Relaxed structures from a DFT study of these cases:
- the reaction Cd* + NH3(g) → Cd(NH3)* at a top Cd atom (originally bonded to 7 F) on CdF2(111)
- the reaction Cd(NH3)* + 2 F* → Cd vacancy + CdF2(NH3)(g) at a top Cd atom (originally bonded to 7 F) on CdF2(111)
- the reaction Cd* + 2 F* → Cd vacancy + CdF2(g) at a top Cd atom (originally bonded to 7 F) on CdF2(111)
- the reaction Cd* + 2 F* + NH3(g) → Cd vacancy + CdF2(NH3)(g) at a top Cd atom (originally bonded to 7 F) on CdF2(111)
- the etch reaction CdF2(s) + NH3(g) → CdF2(NH3)(g) of bulk CdF2 (Fm-3m)
- a top Cd atom (originally bonded to 7 F) carrying 1 NH3 on CdF2(111)

They can include metastable forms and reference structures, such as a clean host or a free molecule. Learned potentials proposed many of the starting structures, and made any amorphous part.

A slab (36 Cd, 72 F, 3 H and 1 N atoms), relaxed in r2SCAN+rVV10 with the first 24 atoms held:
112
Lattice="13.1402 0 0 6.5701 11.3798 0 0 0 27.5" pbc="T T F"
F 0 -0.001 6.001
F 6.57 0 6.001
F 3.285 1.897 6.001
F 9.856 1.896 6
F 6.569 3.794 6.001
F 13.14 3.795 6.001
F 3.284 5.689 6.001
F 9.854 5.689 6.001
F 6.571 7.588 6.001
F 13.14 7.586 6.001
F 9.855 9.484 6
F 16.425 9.484 6.001
Cd 2.191 0 6.79
Cd 8.761 0 6.79
Cd 5.476 1.897 6.79
Cd 12.045 1.897 6.79
Cd 2.19 3.793 6.79
Cd 8.761 3.793 6.791
Cd 5.476 5.689 6.791
Cd 12.046 5.69 6.79
Cd 8.76 7.586 6.79
Cd 15.331 7.586 6.79
Cd 5.476 9.483 6.79
Cd 12.046 9.483 6.789
F 10.952 0.003 7.566
F 1.096 1.898 7.564
F 7.668 1.895 7.565
F 4.377 3.798 7.57
F 10.947 3.792 7.566
F 7.663 5.689 7.565
F 14.242 5.69 7.57
F 4.378 7.581 7.568
F 10.947 7.587 7.565
F 7.669 9.486 7.566
F 14.236 9.481 7.564
F 10.952 11.376 7.566
F 2.193 0.008 9.118
F 5.467 1.912 9.106
F 12.05 1.903 9.118
F 2.193 3.798 9.124
F 8.753 3.794 9.118
F 5.469 5.69 9.125
F 12.064 5.69 9.106
F 8.753 7.585 9.118
F 15.334 7.581 9.124
F 5.467 9.467 9.106
F 12.051 9.477 9.117
F 15.333 11.372 9.117
Cd 4.378 0.007 9.886
Cd 1.093 1.893 9.883
Cd 7.661 1.902 9.886
Cd 4.375 3.802 9.914
Cd 10.958 3.794 9.886
Cd 7.669 5.69 9.884
Cd 14.246 5.69 9.914
Cd 4.375 7.578 9.913
Cd 10.958 7.586 9.886
Cd 7.662 9.477 9.886
Cd 14.234 9.486 9.883
Cd 17.517 11.373 9.886
F 6.552 0.032 10.644
F 9.893 5.69 10.645
F 6.552 11.347 10.645
F 3.295 1.916 10.68
F 9.855 1.896 10.658
F 6.549 3.794 10.68
F 13.152 3.811 10.68
F 3.285 5.69 10.714
F 6.55 7.585 10.68
F 13.152 7.569 10.68
F 9.856 9.483 10.657
F 16.436 9.464 10.68
F 4.367 0 12.211
F 10.937 -0.001 12.211
F 1.059 1.834 12.161
F 7.672 1.908 12.211
F 10.957 3.782 12.211
F 7.738 5.69 12.161
F 10.958 7.598 12.211
F 7.672 9.472 12.211
F 14.2 9.545 12.161
F 4.364 3.823 12.295
F 14.269 5.69 12.294
F 4.364 7.557 12.294
Cd 6.561 0.017 12.984
Cd 3.265 1.868 12.994
Cd 9.855 1.896 12.991
Cd 6.605 3.796 12.995
Cd 13.125 3.761 12.994
Cd 9.875 5.69 12.984
Cd 6.606 7.584 12.994
Cd 13.125 7.618 12.994
Cd 9.856 9.484 12.991
Cd 16.406 9.512 12.994
Cd 6.561 11.363 12.984
Cd 16.424 5.692 13.056
F 8.749 0.022 13.792
F 5.479 1.89 13.784
F 12.031 1.875 13.792
F 8.786 3.791 13.792
F 12.037 5.69 13.784
F 8.787 7.589 13.792
F 5.48 9.49 13.782
F 12.031 9.505 13.792
F 8.749 11.357 13.792
F 2.053 3.556 13.871
F 5.751 5.691 13.872
F 15.195 7.82 13.868
N 3.288 5.686 15.299
H 2.813 4.852 15.622
H 4.248 5.69 15.622
H 15.945 6.513 15.627

A slab (36 Cd, 72 F, 3 H and 1 N atoms), relaxed in r2SCAN+rVV10 with the first 24 atoms held:
112
Lattice="13.1402 0 0 6.5701 11.3798 0 0 0 27.5" pbc="T T F"
F 0 -0.001 6.001
F 6.57 0 6.001
F 3.285 1.897 6.001
F 9.856 1.896 6
F 6.569 3.794 6.001
F 13.14 3.795 6.001
F 3.284 5.689 6.001
F 9.854 5.689 6.001
F 6.571 7.588 6.001
F 13.14 7.586 6.001
F 9.855 9.484 6
F 16.425 9.484 6.001
Cd 2.191 0 6.79
Cd 8.761 0 6.79
Cd 5.476 1.897 6.79
Cd 12.045 1.897 6.79
Cd 2.19 3.793 6.79
Cd 8.761 3.793 6.791
Cd 5.476 5.689 6.791
Cd 12.046 5.69 6.79
Cd 8.76 7.586 6.79
Cd 15.331 7.586 6.79
Cd 5.476 9.483 6.79
Cd 12.046 9.483 6.789
F 10.952 0.004 7.566
F 1.096 1.898 7.564
F 7.668 1.895 7.565
F 4.376 3.798 7.57
F 10.946 3.792 7.567
F 7.663 5.69 7.565
F 14.242 5.689 7.57
F 4.378 7.581 7.568
F 10.947 7.588 7.565
F 7.669 9.486 7.566
F 14.236 9.481 7.564
F 10.952 11.376 7.566
F 2.194 0.008 9.117
F 5.467 1.912 9.106
F 12.051 1.904 9.118
F 2.193 3.799 9.127
F 8.75 3.795 9.119
F 5.469 5.689 9.124
F 12.064 5.69 9.106
F 8.754 7.585 9.118
F 15.333 7.58 9.123
F 5.467 9.467 9.105
F 12.052 9.475 9.119
F 15.332 11.373 9.116
Cd 4.378 0.006 9.887
Cd 1.093 1.893 9.883
Cd 7.661 1.903 9.886
Cd 4.373 3.801 9.915
Cd 10.958 3.794 9.887
Cd 7.669 5.69 9.884
Cd 14.246 5.689 9.916
Cd 4.376 7.579 9.91
Cd 10.958 7.585 9.887
Cd 7.662 9.477 9.885
Cd 14.234 9.485 9.883
Cd 17.517 11.374 9.886
F 6.552 0.032 10.645
F 9.892 5.689 10.645
F 6.551 11.346 10.643
F 3.295 1.914 10.68
F 9.855 1.897 10.656
F 6.546 3.794 10.683
F 13.151 3.812 10.682
F 3.288 5.693 10.715
F 6.551 7.586 10.678
F 13.154 7.565 10.683
F 9.856 9.483 10.657
F 16.434 9.465 10.677
F 4.367 -0.001 12.211
F 10.936 0 12.209
F 1.059 1.832 12.158
F 7.671 1.909 12.211
F 10.957 3.782 12.212
F 7.736 5.69 12.162
F 10.958 7.597 12.211
F 7.673 9.472 12.21
F 14.2 9.545 12.162
F 4.355 3.821 12.298
F 14.275 5.683 12.299
F 17.507 7.566 12.289
Cd 6.56 0.017 12.984
Cd 3.263 1.865 12.996
Cd 9.854 1.898 12.991
Cd 6.602 3.797 12.994
Cd 13.127 3.759 12.997
Cd 9.875 5.689 12.986
Cd 6.607 7.586 12.993
Cd 13.127 7.615 12.995
Cd 9.857 9.482 12.991
Cd 16.405 9.515 12.993
Cd 6.56 11.362 12.983
Cd 3.296 5.702 13.055
F 8.749 0.025 13.792
F 5.48 1.889 13.783
F 12.03 1.874 13.792
F 8.785 3.793 13.792
F 12.039 5.69 13.784
F 8.786 7.587 13.792
F 5.481 9.492 13.783
F 12.033 9.503 13.791
F 8.748 11.355 13.792
F 2.043 3.536 13.888
F 5.737 5.692 13.862
F 15.198 7.819 13.866
N 16.391 5.657 15.295
H 15.898 4.816 15.575
H 15.905 6.479 15.631
H 4.199 5.643 15.65

A slab (36 Cd, 72 F, 3 H and 1 N atoms), relaxed in r2SCAN+rVV10 with the first 24 atoms held:
112
Lattice="13.1402 0 0 6.5701 11.3798 0 0 0 27.5" pbc="T T F"
F 0 -0.001 6.001
F 6.57 0 6.001
F 3.285 1.897 6.001
F 9.856 1.896 6
F 6.569 3.794 6.001
F 13.14 3.795 6.001
F 3.284 5.689 6.001
F 9.854 5.689 6.001
F 6.571 7.588 6.001
F 13.14 7.586 6.001
F 9.855 9.484 6
F 16.425 9.484 6.001
Cd 2.191 0 6.79
Cd 8.761 0 6.79
Cd 5.476 1.897 6.79
Cd 12.045 1.897 6.79
Cd 2.19 3.793 6.79
Cd 8.761 3.793 6.791
Cd 5.476 5.689 6.791
Cd 12.046 5.69 6.79
Cd 8.76 7.586 6.79
Cd 15.331 7.586 6.79
Cd 5.476 9.483 6.79
Cd 12.046 9.483 6.789
F 10.951 0.004 7.566
F 1.096 1.899 7.564
F 7.668 1.895 7.565
F 4.377 3.798 7.571
F 10.946 3.792 7.567
F 7.663 5.69 7.565
F 14.242 5.689 7.57
F 4.378 7.581 7.567
F 10.947 7.588 7.564
F 7.669 9.486 7.566
F 14.236 9.482 7.564
F 10.952 11.376 7.566
F 2.194 0.009 9.118
F 5.467 1.912 9.107
F 12.051 1.903 9.117
F 2.194 3.798 9.126
F 8.75 3.795 9.119
F 5.469 5.689 9.125
F 12.064 5.691 9.105
F 8.754 7.585 9.117
F 15.334 7.581 9.123
F 5.466 9.467 9.104
F 12.052 9.475 9.118
F 15.333 11.372 9.117
Cd 4.378 0.007 9.887
Cd 1.093 1.893 9.883
Cd 7.66 1.903 9.886
Cd 4.374 3.803 9.917
Cd 10.958 3.794 9.887
Cd 7.669 5.69 9.884
Cd 14.246 5.689 9.914
Cd 4.377 7.579 9.91
Cd 10.958 7.585 9.886
Cd 7.662 9.477 9.886
Cd 14.234 9.486 9.884
Cd 17.517 11.373 9.885
F 6.552 0.031 10.645
F 9.893 5.689 10.644
F 6.551 11.345 10.643
F 3.297 1.916 10.682
F 9.855 1.898 10.656
F 6.545 3.794 10.683
F 13.151 3.811 10.68
F 16.425 5.695 10.714
F 6.551 7.585 10.678
F 13.155 7.566 10.682
F 9.856 9.484 10.657
F 16.435 9.463 10.679
F 4.368 0.001 12.212
F 10.936 0 12.208
F 1.057 1.831 12.157
F 7.671 1.908 12.21
F 10.957 3.781 12.212
F 7.739 5.69 12.16
F 10.958 7.598 12.209
F 7.673 9.471 12.21
F 14.2 9.544 12.163
F 4.355 3.827 12.301
F 14.27 5.681 12.298
F 4.372 7.562 12.291
Cd 6.561 0.017 12.984
Cd 3.263 1.867 12.997
Cd 9.854 1.897 12.99
Cd 6.603 3.797 12.995
Cd 13.124 3.757 12.997
Cd 9.876 5.689 12.984
Cd 6.61 7.584 12.995
Cd 13.127 7.615 12.994
Cd 9.857 9.483 12.99
Cd 16.407 9.514 12.993
Cd 6.561 11.362 12.984
Cd 16.427 5.708 13.053
F 8.749 0.022 13.793
F 5.48 1.89 13.783
F 12.029 1.872 13.792
F 8.784 3.791 13.792
F 12.036 5.691 13.783
F 8.788 7.588 13.793
F 5.481 9.493 13.784
F 12.033 9.502 13.792
F 8.749 11.355 13.792
F 2.04 3.535 13.888
F 5.753 5.692 13.873
F 15.204 7.812 13.86
N 3.288 5.645 15.294
H 2.8 4.805 15.581
H 4.248 5.623 15.615
H 15.958 6.465 15.657

A slab (36 Cd, 72 F, 3 H and 1 N atoms), relaxed in r2SCAN+rVV10 with the first 24 atoms held:
112
Lattice="13.1402 0 0 6.5701 11.3798 0 0 0 27.5" pbc="T T F"
F 0 -0.001 6.001
F 6.57 0 6.001
F 3.285 1.897 6.001
F 9.856 1.896 6
F 6.569 3.794 6.001
F 13.14 3.795 6.001
F 3.284 5.689 6.001
F 9.854 5.689 6.001
F 6.571 7.588 6.001
F 13.14 7.586 6.001
F 9.855 9.484 6
F 16.425 9.484 6.001
Cd 2.191 0 6.79
Cd 8.761 0 6.79
Cd 5.476 1.897 6.79
Cd 12.045 1.897 6.79
Cd 2.19 3.793 6.79
Cd 8.761 3.793 6.791
Cd 5.476 5.689 6.791
Cd 12.046 5.69 6.79
Cd 8.76 7.586 6.79
Cd 15.331 7.586 6.79
Cd 5.476 9.483 6.79
Cd 12.046 9.483 6.789
F 10.952 0.004 7.566
F 1.096 1.898 7.564
F 7.668 1.894 7.565
F 4.377 3.799 7.57
F 10.947 3.792 7.566
F 7.663 5.69 7.565
F 14.242 5.69 7.569
F 4.378 7.581 7.569
F 10.946 7.587 7.565
F 7.669 9.486 7.566
F 14.236 9.481 7.565
F 10.952 11.376 7.566
F 2.193 0.008 9.117
F 5.466 1.912 9.106
F 12.052 1.903 9.118
F 2.193 3.799 9.125
F 8.753 3.795 9.117
F 5.469 5.69 9.125
F 12.063 5.69 9.105
F 8.752 7.585 9.118
F 15.334 7.581 9.125
F 5.467 9.468 9.106
F 12.051 9.477 9.117
F 15.334 11.372 9.117
Cd 4.377 0.006 9.886
Cd 1.094 1.894 9.883
Cd 7.662 1.902 9.885
Cd 4.376 3.801 9.914
Cd 10.958 3.794 9.886
Cd 7.669 5.69 9.884
Cd 14.246 5.69 9.914
Cd 4.375 7.577 9.915
Cd 10.958 7.586 9.886
Cd 7.66 9.477 9.886
Cd 14.234 9.486 9.883
Cd 17.518 11.373 9.886
F 6.552 0.032 10.644
F 9.893 5.69 10.644
F 6.553 11.348 10.645
F 3.295 1.915 10.681
F 9.856 1.896 10.656
F 6.55 3.794 10.679
F 13.152 3.812 10.681
F 3.285 5.688 10.715
F 6.548 7.585 10.682
F 13.152 7.568 10.68
F 9.855 9.483 10.657
F 16.436 9.464 10.68
F 4.367 0 12.21
F 10.938 0 12.21
F 1.059 1.836 12.162
F 7.673 1.907 12.209
F 10.956 3.781 12.21
F 7.738 5.689 12.161
F 10.957 7.597 12.21
F 7.672 9.472 12.211
F 14.199 9.546 12.16
F 4.367 3.821 12.294
F 14.268 5.692 12.296
F 4.362 7.556 12.297
Cd 6.561 0.017 12.983
Cd 3.266 1.868 12.995
Cd 9.855 1.896 12.99
Cd 6.608 3.796 12.994
Cd 13.125 3.761 12.994
Cd 9.876 5.69 12.983
Cd 6.605 7.583 12.995
Cd 13.125 7.62 12.994
Cd 9.855 9.482 12.99
Cd 16.405 9.512 12.994
Cd 6.561 11.363 12.984
Cd 3.284 5.685 13.057
F 8.749 0.022 13.791
F 5.481 1.887 13.783
F 12.031 1.876 13.791
F 8.785 3.79 13.793
F 12.035 5.688 13.783
F 8.785 7.588 13.792
F 5.479 9.491 13.783
F 12.031 9.504 13.792
F 8.749 11.358 13.791
F 2.058 3.562 13.866
F 5.749 5.689 13.871
F 15.192 7.827 13.874
N 16.427 5.702 15.3
H 15.939 4.881 15.636
H 4.247 5.694 15.623
H 15.958 6.542 15.615

A molecule (1 Cd, 2 F, 3 H and 1 N atoms), relaxed in r2SCAN+rVV10:
7
pbc="F F F"
Cd -0.274 -0.769 -1.192
F 0.708 -0.162 -2.771
F -1.46 -1.743 0.055
N 0.238 0.555 0.73
H -0.014 1.535 0.702
H 1.183 0.498 1.09
H -0.38 0.086 1.385
